Simulation summary

Task: estimate the HSE06 result for Li2TiO3 (R-3c).
Answer: high-frequency dielectric constant 4.99, lowest optical phonon frequency ω_opt(Γ) -139 1/cm and frequency of the highest optical mode at the Γ point (LO–TO splitting included) 828 1/cm

Task: estimate the HSEsol result for zinc-blende InAs (F-43m).
Answer: high-frequency dielectric constant 12.09, lowest optical phonon frequency ω_opt(Γ) 219 1/cm and frequency of the highest optical mode at the Γ point (LO–TO splitting included) 242 1/cm
When it is measured, the electronic permittivity is 12.25 (cubic).

Task: estimate the r2SCAN result for rhombohedral perovskite cesium triiodogermanate.
Answer: high-frequency dielectric constant 6.74

Q: What does r2SCAN give for triclinic LiGaTiGeO6 (No. 1)?
A: The high-frequency dielectric constant is 4.06, the lowest optical phonon frequency ω_opt(Γ) is 158 1/cm, the frequency of the highest optical mode at the Γ point (LO–TO splitting included) is 833 1/cm, the ω_min of the polar optical modes is 158 1/cm and the static birefringence Δn(0) is 1.03.

Q: What does r2SCANh give for chalcopyrite BeSiAs2 (I-42d)?
A: The high-frequency dielectric constant is 9.15, the lowest optical phonon frequency ω_opt(Γ) is 131 1/cm, the frequency of the highest optical mode at the Γ point (LO–TO splitting included) is 561 1/cm and the maximum principal static relative permittivity is 10.3.

Q: What does r2SCAN give for V2W2O11 (P-1)?
A: The high-frequency dielectric constant is 5.53, the lowest optical phonon frequency ω_opt(Γ) is 41 1/cm, the frequency of the highest optical mode at the Γ point (LO–TO splitting included) is 1076 1/cm, the max. principal BEC of W is 10.90 e and the maximum principal refractive index n_max is 2.54.

Task: estimate the r2SCAN result for LaAlN2 (P3121).
Answer: high-frequency dielectric constant 6.22, lowest optical phonon frequency ω_opt(Γ) 115 1/cm, frequency of the highest optical mode at the Γ point (LO–TO splitting included) 848 1/cm and mean infrared-active phonon frequency 244 1/cm

Task: estimate the HSE06, on the structure from r2SCAN result for tetragonal MnInAlS4 (No. 82).
Answer: high-frequency dielectric constant 4.88

Q: What does HSE06 give for triclinic titanium niobate (TiNb2O7) (No. 1)?
A: The high-frequency dielectric constant is 4.69, the lowest optical phonon frequency ω_opt(Γ) is 58 1/cm and the frequency of the highest optical mode at the Γ point (LO–TO splitting included) is 1073 1/cm.

Q: What does r2SCAN0 give for hexagonal Al2WO6 (No. 192)?
A: The high-frequency dielectric constant is 2.62, the lowest optical phonon frequency ω_opt(Γ) is 16 1/cm and the frequency of the highest optical mode at the Γ point (LO–TO splitting included) is 1006 1/cm.

Q: What does HSE06 give for baddeleyite titanium(IV) oxide?
A: The high-frequency dielectric constant is 6.06, the lowest optical phonon frequency ω_opt(Γ) is 137 1/cm and the frequency of the highest optical mode at the Γ point (LO–TO splitting included) is 876 1/cm.
Experiment gives TiO2 (rutile, P42/mnm) an electronic permittivity of 7.33 (low temperature).

Q: What does r2SCAN give for t-aluminium trifluoride?
A: The high-frequency dielectric constant is 1.85, the lowest optical phonon frequency ω_opt(Γ) is 13 1/cm and the frequency of the highest optical mode at the Γ point (LO–TO splitting included) is 822 1/cm.